Relaxed structures from a DFT study of these cases:
- a 2-atom Ag cluster on bare RuAl(110)
- a single Ag adatom on bare RuAl(110)
- a 3-atom Ag cluster on bare RuAl(110)
- a 4-atom Ag cluster on bare RuAl(110)
- a 5-atom Ag cluster on bare RuAl(110)
- a 6-atom Ag cluster on bare RuAl(110)

They can include metastable forms and reference structures, such as a clean host or a free molecule. Learned potentials proposed many of the starting structures, and made any amorphous part.

A slab (Ag3Al32Ru32), relaxed in PBEsol with the first 32 atoms held:
67
Lattice="11.9071 0 0 -5.9535 8.4196 0 0 0 24.8" pbc="T T F"
Al 1.488 0 2
Al 4.465 0 2
Al 7.442 0 2
Al 10.419 0 2
Ru 0 2.105 2
Ru 2.977 2.105 2
Ru 5.954 2.105 2
Ru 8.93 2.105 2
Al -1.488 4.21 2
Al 1.488 4.21 2
Al 4.465 4.21 2
Al 7.442 4.21 2
Ru -2.977 6.315 2
Ru 0 6.315 2
Ru 2.977 6.315 2
Ru 5.954 6.315 2
Ru 0 0 4.105
Ru 2.977 0 4.105
Ru 5.954 0 4.105
Ru 8.93 0 4.105
Al -1.488 2.105 4.105
Al 1.488 2.105 4.105
Al 4.465 2.105 4.105
Al 7.442 2.105 4.105
Ru -2.977 4.21 4.105
Ru 0 4.21 4.105
Ru 2.977 4.21 4.105
Ru 5.954 4.21 4.105
Al -4.465 6.315 4.105
Al -1.488 6.315 4.105
Al 1.488 6.315 4.105
Al 4.465 6.315 4.105
Al 1.489 0.009 6.184
Al 10.417 0.009 6.184
Ru 0 2.111 6.204
Ru 2.984 2.104 6.196
Ru 5.954 2.096 6.185
Ru 8.923 2.105 6.196
Al -1.502 4.211 6.187
Al 1.502 4.211 6.188
Al 4.479 4.211 6.164
Al 7.429 4.211 6.164
Ru -2.984 6.318 6.192
Ru 0 6.309 6.199
Ru 2.984 6.318 6.193
Ru 5.954 6.326 6.182
Al -1.488 8.414 6.184
Al 1.489 8.414 6.184
Ru 0 0.001 8.26
Al 1.507 2.11 8.317
Al 4.479 2.093 8.307
Al 7.428 2.095 8.307
Al 10.401 2.11 8.317
Ru 0 4.231 8.276
Ru 3.028 4.207 8.28
Ru 5.954 4.208 8.257
Ru 8.88 4.209 8.28
Al -1.509 6.297 8.32
Al 1.51 6.297 8.321
Al 4.477 6.316 8.301
Al 7.429 6.316 8.3
Ru -2.977 8.411 8.263
Ru 0 8.402 8.26
Ru 2.976 8.412 8.262
Ag -1.459 3.94 10.473
Ag 1.46 3.942 10.473
Ag 0.001 3.814 12.676

A slab (Ag3Al32Ru32), relaxed in PBEsol with the first 32 atoms held:
67
Lattice="11.9071 0 0 -5.9535 8.4196 0 0 0 24.8" pbc="T T F"
Al 1.488 0 2
Al 4.465 0 2
Al 7.442 0 2
Al 10.419 0 2
Ru 0 2.105 2
Ru 2.977 2.105 2
Ru 5.954 2.105 2
Ru 8.93 2.105 2
Al -1.488 4.21 2
Al 1.488 4.21 2
Al 4.465 4.21 2
Al 7.442 4.21 2
Ru -2.977 6.315 2
Ru 0 6.315 2
Ru 2.977 6.315 2
Ru 5.954 6.315 2
Ru 0 0 4.105
Ru 2.977 0 4.105
Ru 5.954 0 4.105
Ru 8.93 0 4.105
Al -1.488 2.105 4.105
Al 1.488 2.105 4.105
Al 4.465 2.105 4.105
Al 7.442 2.105 4.105
Ru -2.977 4.21 4.105
Ru 0 4.21 4.105
Ru 2.977 4.21 4.105
Ru 5.954 4.21 4.105
Al -4.465 6.315 4.105
Al -1.488 6.315 4.105
Al 1.488 6.315 4.105
Al 4.465 6.315 4.105
Al 4.465 0.007 6.182
Al 7.442 0.007 6.182
Ru 0 2.096 6.187
Ru 2.97 2.103 6.197
Ru 5.954 2.112 6.206
Ru 8.938 2.103 6.197
Al -1.477 4.21 6.161
Al 1.477 4.21 6.16
Al 4.451 4.21 6.186
Al 7.456 4.21 6.187
Ru -2.969 6.317 6.196
Ru 0 6.324 6.186
Ru 2.97 6.317 6.197
Ru 5.954 6.309 6.205
Al -4.465 8.413 6.182
Al 4.465 8.413 6.182
Ru 5.953 0.015 8.258
Al -1.473 2.091 8.307
Al 1.474 2.094 8.306
Al 4.442 2.122 8.326
Al 7.464 2.121 8.327
Ru -2.92 4.208 8.282
Ru 0 4.209 8.252
Ru 2.92 4.21 8.281
Ru 5.953 4.215 8.271
Al -4.441 6.294 8.327
Al -1.474 6.324 8.305
Al 1.474 6.324 8.305
Al 4.442 6.297 8.329
Ru -2.977 8.418 8.263
Ru 2.976 8.418 8.262
Ru 5.955 8.4 8.258
Ag 7.409 4.123 10.478
Ag 4.497 4.156 10.479
Ag 5.954 4.116 12.685

A slab (Ag3Al32Ru32, net moment 0.1 μB), relaxed in r2SCAN+rVV10 with the first 32 atoms held:
67
Lattice="11.9071 0 0 -5.9535 8.4196 0 0 0 24.8" pbc="T T F"
Al 1.488 0 2
Al 4.465 0 2
Al 7.442 0 2
Al 10.419 0 2
Ru 0 2.105 2
Ru 2.977 2.105 2
Ru 5.954 2.105 2
Ru 8.93 2.105 2
Al -1.488 4.21 2
Al 1.488 4.21 2
Al 4.465 4.21 2
Al 7.442 4.21 2
Ru -2.977 6.315 2
Ru 0 6.315 2
Ru 2.977 6.315 2
Ru 5.954 6.315 2
Ru 0 0 4.105
Ru 2.977 0 4.105
Ru 5.954 0 4.105
Ru 8.93 0 4.105
Al -1.488 2.105 4.105
Al 1.488 2.105 4.105
Al 4.465 2.105 4.105
Al 7.442 2.105 4.105
Ru -2.977 4.21 4.105
Ru 0 4.21 4.105
Ru 2.977 4.21 4.105
Ru 5.954 4.21 4.105
Al -4.465 6.315 4.105
Al -1.488 6.315 4.105
Al 1.488 6.315 4.105
Al 4.465 6.315 4.105
Al 4.476 0.002 6.17
Al 7.431 0.002 6.171
Ru 0 2.095 6.209
Ru 2.983 2.102 6.2
Ru 5.954 2.107 6.195
Ru 8.924 2.102 6.2
Al -1.489 4.199 6.185
Al 1.489 4.199 6.185
Al 4.464 4.212 6.2
Al 7.444 4.212 6.2
Ru -2.955 6.314 6.181
Ru 0 6.307 6.192
Ru 2.955 6.314 6.181
Ru 5.954 6.316 6.204
Al -4.463 8.415 6.206
Al 4.463 8.415 6.206
Al -4.365 6.319 8.241
Al 4.366 6.318 8.24
Ru 3.045 0.028 8.303
Ru 5.953 0.01 8.284
Ru 8.862 0.028 8.304
Al 1.48 2.089 8.287
Al 7.413 2.15 8.293
Al 10.427 2.089 8.287
Al 4.495 2.15 8.293
Ru -2.95 4.195 8.302
Ru 0 4.22 8.285
Ru 2.95 4.196 8.302
Ru 5.954 4.271 8.32
Al -1.479 6.317 8.286
Al 1.479 6.317 8.287
Ru 5.954 8.376 8.375
Ag 5.953 6.355 10.326
Ag 1.459 0.39 10.566
Ag 10.449 0.392 10.566

A slab (Ag3Al32Ru32), relaxed in RPBE with the first 32 atoms held:
67
Lattice="11.9071 0 0 -5.9535 8.4196 0 0 0 24.8" pbc="T T F"
Al 1.488 0 2
Al 4.465 0 2
Al 7.442 0 2
Al 10.419 0 2
Ru 0 2.105 2
Ru 2.977 2.105 2
Ru 5.954 2.105 2
Ru 8.93 2.105 2
Al -1.488 4.21 2
Al 1.488 4.21 2
Al 4.465 4.21 2
Al 7.442 4.21 2
Ru -2.977 6.315 2
Ru 0 6.315 2
Ru 2.977 6.315 2
Ru 5.954 6.315 2
Ru 0 0 4.105
Ru 2.977 0 4.105
Ru 5.954 0 4.105
Ru 8.93 0 4.105
Al -1.488 2.105 4.105
Al 1.488 2.105 4.105
Al 4.465 2.105 4.105
Al 7.442 2.105 4.105
Ru -2.977 4.21 4.105
Ru 0 4.21 4.105
Ru 2.977 4.21 4.105
Ru 5.954 4.21 4.105
Al -4.465 6.315 4.105
Al -1.488 6.315 4.105
Al 1.488 6.315 4.105
Al 4.465 6.315 4.105
Al 4.475 0.002 6.223
Al 7.432 0.002 6.223
Ru 2.982 2.1 6.247
Ru 5.954 2.11 6.24
Ru 8.925 2.1 6.247
Al -1.491 4.2 6.237
Al 1.491 4.2 6.237
Al 4.464 4.212 6.25
Ru -2.96 6.317 6.231
Ru 0 6.307 6.236
Ru 2.96 6.316 6.231
Ru 0 2.093 6.258
Al 7.444 4.212 6.25
Ru 5.954 6.318 6.253
Al -4.47 8.415 6.27
Al 4.47 8.415 6.27
Ru 3.038 0.029 8.392
Ru 5.954 0.008 8.369
Ru 8.869 0.029 8.392
Al -1.479 2.093 8.4
Al 1.479 2.093 8.4
Al 4.495 2.145 8.405
Al 7.412 2.145 8.405
Ru -2.955 4.198 8.391
Ru 0 4.222 8.37
Ru 2.955 4.198 8.392
Ru 5.954 4.262 8.406
Al -4.38 6.322 8.36
Al -1.48 6.318 8.398
Al 1.48 6.318 8.398
Al 4.38 6.322 8.359
Ru 5.953 8.382 8.516
Ag 5.953 6.316 10.534
Ag 1.503 0.441 10.756
Ag 10.405 0.443 10.758

A slab (Ag3Al32Ru32, net moment 0.3 μB), relaxed in r2SCAN+rVV10 with the first 32 atoms held:
67
Lattice="11.9071 0 0 -5.9535 8.4196 0 0 0 24.8" pbc="T T F"
Al 1.488 0 2
Al 4.465 0 2
Al 7.442 0 2
Al 10.419 0 2
Ru 0 2.105 2
Ru 2.977 2.105 2
Ru 5.954 2.105 2
Ru 8.93 2.105 2
Al -1.488 4.21 2
Al 1.488 4.21 2
Al 4.465 4.21 2
Al 7.442 4.21 2
Ru -2.977 6.315 2
Ru 0 6.315 2
Ru 2.977 6.315 2
Ru 5.954 6.315 2
Ru 0 0 4.105
Ru 2.977 0 4.105
Ru 5.954 0 4.105
Ru 8.93 0 4.105
Al -1.488 2.105 4.105
Al 1.488 2.105 4.105
Al 4.465 2.105 4.105
Al 7.442 2.105 4.105
Ru -2.977 4.21 4.105
Ru 0 4.21 4.105
Ru 2.977 4.21 4.105
Ru 5.954 4.21 4.105
Al -4.465 6.315 4.105
Al -1.488 6.315 4.105
Al 1.488 6.315 4.105
Al 4.465 6.315 4.105
Al 4.464 0.007 6.19
Al 7.444 0.007 6.19
Ru 0 2.094 6.188
Ru 2.97 2.103 6.199
Ru 5.954 2.11 6.209
Ru 8.937 2.103 6.199
Al -1.474 4.21 6.165
Al 1.474 4.21 6.165
Al 4.452 4.21 6.189
Al 7.455 4.21 6.189
Ru -2.97 6.317 6.198
Ru 0 6.326 6.188
Ru 2.971 6.317 6.199
Ru 5.954 6.31 6.209
Al -4.464 8.414 6.19
Al 4.464 8.414 6.19
Ru 5.953 0.014 8.291
Al -1.472 2.093 8.285
Al 1.473 2.095 8.285
Al 4.442 2.123 8.305
Al 7.465 2.122 8.306
Ru -2.921 4.208 8.303
Ru 0 4.21 8.281
Ru 2.921 4.21 8.302
Ru 5.953 4.215 8.307
Al -4.441 6.294 8.307
Al -1.474 6.324 8.284
Al 1.473 6.324 8.284
Al 4.442 6.296 8.308
Ru -2.977 8.418 8.297
Ru 2.976 8.418 8.297
Ru 5.955 8.401 8.291
Ag 4.485 4.149 10.521
Ag 7.422 4.122 10.521
Ag 5.954 4.117 12.731

A slab (Ag3Al32Ru32), relaxed in RPBE with the first 32 atoms held:
67
Lattice="11.9071 0 0 -5.9535 8.4196 0 0 0 24.8" pbc="T T F"
Al 1.488 0 2
Al 4.465 0 2
Al 7.442 0 2
Al 10.419 0 2
Ru 0 2.105 2
Ru 2.977 2.105 2
Ru 5.954 2.105 2
Ru 8.93 2.105 2
Al -1.488 4.21 2
Al 1.488 4.21 2
Al 4.465 4.21 2
Al 7.442 4.21 2
Ru -2.977 6.315 2
Ru 0 6.315 2
Ru 2.977 6.315 2
Ru 5.954 6.315 2
Ru 0 0 4.105
Ru 2.977 0 4.105
Ru 5.954 0 4.105
Ru 8.93 0 4.105
Al -1.488 2.105 4.105
Al 1.488 2.105 4.105
Al 4.465 2.105 4.105
Al 7.442 2.105 4.105
Ru -2.977 4.21 4.105
Ru 0 4.21 4.105
Ru 2.977 4.21 4.105
Ru 5.954 4.21 4.105
Al -4.465 6.315 4.105
Al -1.488 6.315 4.105
Al 1.488 6.315 4.105
Al 4.465 6.315 4.105
Al 4.464 0.007 6.24
Al 7.443 0.007 6.241
Ru 0 2.096 6.235
Ru 2.97 2.105 6.247
Ru 8.937 2.105 6.247
Al -1.477 4.21 6.216
Al 1.477 4.21 6.216
Al 4.457 4.21 6.249
Al 7.45 4.21 6.249
Ru -2.97 6.316 6.246
Ru 0 6.324 6.235
Ru 2.971 6.316 6.247
Al -4.464 8.413 6.24
Al 4.464 8.413 6.241
Ru 5.954 2.111 6.257
Ru 5.953 6.309 6.256
Ru 5.953 0.017 8.379
Al -1.472 2.091 8.403
Al 1.472 2.092 8.402
Al 4.442 2.123 8.425
Al 7.464 2.123 8.426
Ru -2.921 4.208 8.399
Ru 0 4.21 8.37
Ru 2.921 4.21 8.399
Ru 5.953 4.214 8.424
Al -4.442 6.294 8.425
Al -1.473 6.325 8.401
Al 1.472 6.326 8.401
Al 4.442 6.295 8.427
Ru -2.977 8.418 8.386
Ru 2.977 8.418 8.386
Ru 5.954 8.399 8.379
Ag 4.468 4.149 10.719
Ag 7.439 4.121 10.718
Ag 5.954 4.118 13.027

A slab (Ag4Al32Ru32), relaxed in PBEsol with the first 32 atoms held:
68
Lattice="11.9071 0 0 -5.9535 8.4196 0 0 0 24.8" pbc="T T F"
Al 1.488 0 2
Al 4.465 0 2
Al 7.442 0 2
Al 10.419 0 2
Ru 0 2.105 2
Ru 2.977 2.105 2
Ru 5.954 2.105 2
Ru 8.93 2.105 2
Al -1.488 4.21 2
Al 1.488 4.21 2
Al 4.465 4.21 2
Al 7.442 4.21 2
Ru -2.977 6.315 2
Ru 0 6.315 2
Ru 2.977 6.315 2
Ru 5.954 6.315 2
Ru 0 0 4.105
Ru 2.977 0 4.105
Ru 5.954 0 4.105
Ru 8.93 0 4.105
Al -1.488 2.105 4.105
Al 1.488 2.105 4.105
Al 4.465 2.105 4.105
Al 7.442 2.105 4.105
Ru -2.977 4.21 4.105
Ru 0 4.21 4.105
Ru 2.977 4.21 4.105
Ru 5.954 4.21 4.105
Al -4.465 6.315 4.105
Al -1.488 6.315 4.105
Al 1.488 6.315 4.105
Al 4.465 6.315 4.105
Al 1.488 0.004 6.173
Al 4.467 0.006 6.183
Al 7.442 0.004 6.217
Al 10.417 0.006 6.183
Ru 0.002 2.103 6.206
Ru 2.975 2.103 6.206
Ru 5.956 2.107 6.206
Ru 8.928 2.107 6.206
Al -1.487 4.204 6.183
Al 1.488 4.206 6.217
Al 4.464 4.204 6.183
Al 7.442 4.207 6.173
Ru -2.989 6.315 6.18
Ru -0.022 6.315 6.173
Ru 2.999 6.315 6.173
Ru 5.966 6.315 6.18
Al 1.488 6.314 8.156
Ru 0.017 0.013 8.251
Ru 2.96 0.013 8.251
Al -1.489 2.105 8.323
Al 1.488 2.135 8.312
Al 4.465 2.105 8.323
Al 7.442 2.075 8.312
Ru -0.05 4.225 8.32
Ru 3.027 4.225 8.32
Ru 5.971 4.197 8.251
Ru 8.913 4.197 8.251
Al -4.465 6.314 8.304
Al -1.556 6.315 8.276
Al 4.533 6.315 8.276
Ru -0.05 8.404 8.32
Ru 3.026 8.404 8.32
Ag 0.061 6.314 10.325
Ag 2.916 6.314 10.325
Ag 7.442 0.345 10.535
Ag 1.489 3.865 10.534

A slab (Ag4Al32Ru32), relaxed in PBEsol with the first 32 atoms held:
68
Lattice="11.9071 0 0 -5.9535 8.4196 0 0 0 24.8" pbc="T T F"
Al 1.488 0 2
Al 4.465 0 2
Al 7.442 0 2
Al 10.419 0 2
Ru 0 2.105 2
Ru 2.977 2.105 2
Ru 5.954 2.105 2
Ru 8.93 2.105 2
Al -1.488 4.21 2
Al 1.488 4.21 2
Al 4.465 4.21 2
Al 7.442 4.21 2
Ru -2.977 6.315 2
Ru 0 6.315 2
Ru 2.977 6.315 2
Ru 5.954 6.315 2
Ru 0 0 4.105
Ru 2.977 0 4.105
Ru 5.954 0 4.105
Ru 8.93 0 4.105
Al -1.488 2.105 4.105
Al 1.488 2.105 4.105
Al 4.465 2.105 4.105
Al 7.442 2.105 4.105
Ru -2.977 4.21 4.105
Ru 0 4.21 4.105
Ru 2.977 4.21 4.105
Ru 5.954 4.21 4.105
Al -4.465 6.315 4.105
Al -1.488 6.315 4.105
Al 1.488 6.315 4.105
Al 4.465 6.315 4.105
Al 1.487 0.003 6.172
Al 4.46 0.003 6.188
Al 7.446 0.002 6.187
Al 10.421 0.003 6.172
Ru 0 2.105 6.201
Ru 2.977 2.105 6.202
Ru 5.954 2.105 6.201
Ru 8.931 2.105 6.202
Al -1.492 4.208 6.188
Al 1.493 4.208 6.188
Al 4.467 4.207 6.172
Al 7.44 4.207 6.173
Ru -2.994 6.315 6.192
Ru 0 6.315 6.197
Ru 2.994 6.315 6.193
Ru 5.954 6.315 6.201
Ru 5.952 4.214 8.243
Al -1.497 6.316 8.245
Al 1.497 6.316 8.245
Ru 5.954 8.415 8.243
Ru 2.955 0.013 8.276
Ru 8.948 0.015 8.276
Ru 5.954 0.058 8.295
Al 1.494 2.101 8.337
Al 4.458 2.11 8.337
Al 7.447 2.112 8.338
Al 10.415 2.099 8.337
Ru 0 4.153 8.296
Ru 2.997 4.198 8.276
Ru 8.915 4.196 8.276
Al -4.462 6.312 8.338
Al 4.462 6.316 8.338
Ag -1.417 4.896 10.464
Ag 1.42 4.9 10.463
Ag -1.42 7.747 10.465
Ag 1.418 7.753 10.467

A slab (Ag4Al32Ru32), relaxed in PBEsol with the first 32 atoms held:
68
Lattice="11.9071 0 0 -5.9535 8.4196 0 0 0 24.8" pbc="T T F"
Al 1.488 0 2
Al 4.465 0 2
Al 7.442 0 2
Al 10.419 0 2
Ru 0 2.105 2
Ru 2.977 2.105 2
Ru 5.954 2.105 2
Ru 8.93 2.105 2
Al -1.488 4.21 2
Al 1.488 4.21 2
Al 4.465 4.21 2
Al 7.442 4.21 2
Ru -2.977 6.315 2
Ru 0 6.315 2
Ru 2.977 6.315 2
Ru 5.954 6.315 2
Ru 0 0 4.105
Ru 2.977 0 4.105
Ru 5.954 0 4.105
Ru 8.93 0 4.105
Al -1.488 2.105 4.105
Al 1.488 2.105 4.105
Al 4.465 2.105 4.105
Al 7.442 2.105 4.105
Ru -2.977 4.21 4.105
Ru 0 4.21 4.105
Ru 2.977 4.21 4.105
Ru 5.954 4.21 4.105
Al -4.465 6.315 4.105
Al -1.488 6.315 4.105
Al 1.488 6.315 4.105
Al 4.465 6.315 4.105
Al 1.49 0.003 6.171
Al 4.471 0.004 6.199
Ru -0.012 2.104 6.195
Ru 2.972 2.111 6.196
Ru 5.969 2.108 6.192
Ru 8.931 2.101 6.197
Al -1.49 4.211 6.174
Al 1.476 4.213 6.184
Al 4.47 4.213 6.19
Al 7.452 4.214 6.163
Ru -2.973 6.317 6.19
Ru -0.007 6.315 6.2
Ru 2.979 6.315 6.196
Ru 5.955 6.321 6.196
Al 1.484 8.414 6.178
Al 4.461 8.417 6.176
Al 4.473 2.119 8.246
Ru 5.953 8.395 8.246
Al 1.48 2.066 8.29
Al 7.441 2.101 8.334
Al 10.421 2.097 8.332
Ru -0.006 4.204 8.296
Ru 5.992 4.223 8.274
Ru 8.93 4.206 8.252
Ru 2.954 4.266 8.282
Al -4.457 6.302 8.31
Al -1.48 6.302 8.34
Al 1.468 6.322 8.328
Al 4.468 6.305 8.334
Ru -2.991 8.372 8.273
Ru 0.008 8.408 8.305
Ru 2.968 8.413 8.253
Ag 4.409 0.699 10.449
Ag 1.561 3.564 10.47
Ag 4.441 3.588 10.451
Ag 3.049 2.169 12.258

A slab (Ag4Al32Ru32), relaxed in PBEsol with the first 32 atoms held:
68
Lattice="11.9071 0 0 -5.9535 8.4196 0 0 0 24.8" pbc="T T F"
Al 1.488 0 2
Al 4.465 0 2
Al 7.442 0 2
Al 10.419 0 2
Ru 0 2.105 2
Ru 2.977 2.105 2
Ru 5.954 2.105 2
Ru 8.93 2.105 2
Al -1.488 4.21 2
Al 1.488 4.21 2
Al 4.465 4.21 2
Al 7.442 4.21 2
Ru -2.977 6.315 2
Ru 0 6.315 2
Ru 2.977 6.315 2
Ru 5.954 6.315 2
Ru 0 0 4.105
Ru 2.977 0 4.105
Ru 5.954 0 4.105
Ru 8.93 0 4.105
Al -1.488 2.105 4.105
Al 1.488 2.105 4.105
Al 4.465 2.105 4.105
Al 7.442 2.105 4.105
Ru -2.977 4.21 4.105
Ru 0 4.21 4.105
Ru 2.977 4.21 4.105
Ru 5.954 4.21 4.105
Al -4.465 6.315 4.105
Al -1.488 6.315 4.105
Al 1.488 6.315 4.105
Al 4.465 6.315 4.105
Al 1.484 0.004 6.2
Al 4.465 0.004 6.171
Ru -0.017 2.108 6.192
Ru 2.981 2.111 6.197
Ru 5.966 2.105 6.196
Ru 8.93 2.1 6.198
Al -1.498 4.214 6.165
Al 1.483 4.213 6.19
Al 4.476 4.214 6.186
Al 7.445 4.211 6.17
Ru -2.98 6.318 6.192
Ru -0.001 6.32 6.196
Ru 2.975 6.315 6.197
Ru 5.961 6.316 6.201
Al 1.491 8.417 6.177
Al 4.468 8.414 6.173
Al 1.479 2.109 8.247
Ru 8.926 4.207 8.249
Ru -0.003 8.398 8.246
Ru 2.99 8.411 8.25
Al -1.49 2.106 8.334
Al 4.474 2.073 8.294
Al 7.442 2.093 8.332
Ru -0.033 4.221 8.275
Ru 5.97 4.206 8.29
Ru 2.991 4.264 8.283
Al -1.494 6.298 8.311
Al 1.484 6.309 8.333
Al 4.484 6.311 8.329
Al 7.435 6.311 8.343
Ru -2.956 8.373 8.275
Ru 5.934 8.406 8.298
Ag 1.532 0.665 10.445
Ag 1.517 3.559 10.451
Ag 4.406 3.597 10.465
Ag 2.953 2.122 12.211

A slab (Ag4Al32Ru32, net moment 0.8 μB), relaxed in r2SCAN+rVV10 with the first 32 atoms held:
68
Lattice="11.9071 0 0 -5.9535 8.4196 0 0 0 24.8" pbc="T T F"
Al 1.488 0 2
Al 4.465 0 2
Al 7.442 0 2
Al 10.419 0 2
Ru 0 2.105 2
Ru 2.977 2.105 2
Ru 5.954 2.105 2
Ru 8.93 2.105 2
Al -1.488 4.21 2
Al 1.488 4.21 2
Al 4.465 4.21 2
Al 7.442 4.21 2
Ru -2.977 6.315 2
Ru 0 6.315 2
Ru 2.977 6.315 2
Ru 5.954 6.315 2
Ru 0 0 4.105
Ru 2.977 0 4.105
Ru 5.954 0 4.105
Ru 8.93 0 4.105
Al -1.488 2.105 4.105
Al 1.488 2.105 4.105
Al 4.465 2.105 4.105
Al 7.442 2.105 4.105
Ru -2.977 4.21 4.105
Ru 0 4.21 4.105
Ru 2.977 4.21 4.105
Ru 5.954 4.21 4.105
Al -4.465 6.315 4.105
Al -1.488 6.315 4.105
Al 1.488 6.315 4.105
Al 4.465 6.315 4.105
Al 1.488 0.003 6.174
Al 4.469 0.006 6.188
Al 7.442 0.006 6.218
Al 10.415 0.006 6.188
Ru 0.001 2.1 6.209
Ru 2.976 2.1 6.209
Ru 5.955 2.11 6.209
Ru 8.929 2.11 6.209
Al -1.485 4.204 6.188
Al 1.488 4.204 6.218
Al 4.462 4.204 6.188
Al 7.442 4.208 6.174
Ru -2.988 6.315 6.189
Ru -0.019 6.315 6.179
Ru 2.996 6.315 6.179
Ru 5.965 6.315 6.189
Al 1.488 6.315 8.152
Ru 0.018 0.011 8.283
Ru 2.959 0.011 8.283
Al -1.488 2.105 8.303
Al 1.488 2.136 8.294
Al 4.465 2.105 8.303
Al 7.442 2.074 8.295
Ru -0.046 4.224 8.348
Ru 3.023 4.224 8.348
Ru 5.971 4.199 8.283
Ru 8.913 4.199 8.283
Al -4.465 6.314 8.296
Al -1.549 6.315 8.262
Al 4.526 6.315 8.262
Ru -0.046 8.405 8.348
Ru 3.022 8.405 8.348
Ag 0.06 6.314 10.349
Ag 2.917 6.315 10.349
Ag 7.442 0.37 10.582
Ag 1.489 3.839 10.582

A slab (Ag4Al32Ru32), relaxed in RPBE with the first 32 atoms held:
68
Lattice="11.9071 0 0 -5.9535 8.4196 0 0 0 24.8" pbc="T T F"
Al 1.488 0 2
Al 4.465 0 2
Al 7.442 0 2
Al 10.419 0 2
Ru 0 2.105 2
Ru 2.977 2.105 2
Ru 5.954 2.105 2
Ru 8.93 2.105 2
Al -1.488 4.21 2
Al 1.488 4.21 2
Al 4.465 4.21 2
Al 7.442 4.21 2
Ru -2.977 6.315 2
Ru 0 6.315 2
Ru 2.977 6.315 2
Ru 5.954 6.315 2
Ru 0 0 4.105
Ru 2.977 0 4.105
Ru 5.954 0 4.105
Ru 8.93 0 4.105
Al -1.488 2.105 4.105
Al 1.488 2.105 4.105
Al 4.465 2.105 4.105
Al 7.442 2.105 4.105
Ru -2.977 4.21 4.105
Ru 0 4.21 4.105
Ru 2.977 4.21 4.105
Ru 5.954 4.21 4.105
Al -4.465 6.315 4.105
Al -1.488 6.315 4.105
Al 1.488 6.315 4.105
Al 4.465 6.315 4.105
Al 1.488 0.002 6.23
Al 4.473 0.004 6.244
Al 10.412 0.004 6.244
Al -1.481 4.206 6.244
Al 4.458 4.206 6.244
Al 7.442 4.208 6.23
Ru -2.986 6.315 6.233
Ru -0.013 6.315 6.232
Ru 2.99 6.315 6.231
Ru 5.963 6.315 6.233
Al 7.442 0.005 6.275
Ru 0.001 2.102 6.254
Ru 2.976 2.102 6.254
Ru 5.954 2.108 6.254
Ru 8.93 2.108 6.254
Al 1.489 4.205 6.275
Al 1.488 6.315 8.286
Ru 0.013 0.008 8.37
Ru 2.964 0.008 8.37
Al -1.488 2.105 8.414
Al 1.488 2.125 8.396
Al 4.465 2.105 8.414
Al 7.442 2.085 8.396
Ru 5.966 4.202 8.37
Ru 8.918 4.202 8.37
Al -4.465 6.315 8.402
Al -1.541 6.315 8.367
Al 4.518 6.315 8.367
Ru -0.033 4.219 8.45
Ru 3.01 4.219 8.45
Ru -0.033 8.41 8.451
Ru 3.01 8.41 8.451
Ag 0.007 6.315 10.559
Ag 2.971 6.315 10.559
Ag 7.442 0.458 10.774
Ag 1.488 3.752 10.774

A slab (Ag4Al32Ru32, net moment 0.3 μB), relaxed in r2SCAN+rVV10 with the first 32 atoms held:
68
Lattice="11.9071 0 0 -5.9535 8.4196 0 0 0 24.8" pbc="T T F"
Al 1.488 0 2
Al 4.465 0 2
Al 7.442 0 2
Al 10.419 0 2
Ru 0 2.105 2
Ru 2.977 2.105 2
Ru 5.954 2.105 2
Ru 8.93 2.105 2
Al -1.488 4.21 2
Al 1.488 4.21 2
Al 4.465 4.21 2
Al 7.442 4.21 2
Ru -2.977 6.315 2
Ru 0 6.315 2
Ru 2.977 6.315 2
Ru 5.954 6.315 2
Ru 0 0 4.105
Ru 2.977 0 4.105
Ru 5.954 0 4.105
Ru 8.93 0 4.105
Al -1.488 2.105 4.105
Al 1.488 2.105 4.105
Al 4.465 2.105 4.105
Al 7.442 2.105 4.105
Ru -2.977 4.21 4.105
Ru 0 4.21 4.105
Ru 2.977 4.21 4.105
Ru 5.954 4.21 4.105
Al -4.465 6.315 4.105
Al -1.488 6.315 4.105
Al 1.488 6.315 4.105
Al 4.465 6.315 4.105
Al 1.486 0.003 6.204
Al 4.466 0.004 6.176
Ru -0.014 2.106 6.199
Ru 2.98 2.11 6.206
Ru 5.966 2.106 6.2
Ru 8.929 2.101 6.204
Al -1.498 4.214 6.171
Al 1.482 4.212 6.191
Al 4.475 4.214 6.188
Al 7.448 4.212 6.174
Ru -2.979 6.32 6.193
Ru 0 6.32 6.197
Ru 2.974 6.314 6.199
Ru 5.96 6.316 6.2
Al 1.49 8.418 6.184
Al 4.465 8.415 6.177
Al 1.478 2.104 8.246
Al -1.492 2.109 8.317
Al 4.478 2.081 8.276
Al 7.441 2.095 8.32
Ru -0.027 4.219 8.301
Ru 5.971 4.21 8.308
Ru 8.926 4.208 8.28
Ru 2.988 4.263 8.315
Al -1.492 6.296 8.287
Al 1.484 6.311 8.312
Al 4.481 6.311 8.302
Al 7.435 6.313 8.317
Ru -2.952 8.375 8.306
Ru -0.007 8.4 8.279
Ru 2.988 8.413 8.28
Ru 5.932 8.405 8.318
Ag 1.515 0.649 10.485
Ag 1.52 3.543 10.498
Ag 4.425 3.582 10.502
Ag 2.979 2.081 12.247
